Computed values

Within GGA-PBEsol, Pt2Ge (P63/mmc) is found to have a density of 16.75 g cm⁻³, a mean NN distance of 2.573 Å, a cell length a of 4.212 Å, a unit-cell edge length c of 5.972 Å and an average first-shell bond length around the Pt site of 2.824 Å.
Within r²SCAN, VTiN2 (R-3m) is found to have an atomic volume of 9.1 Å^3/atom.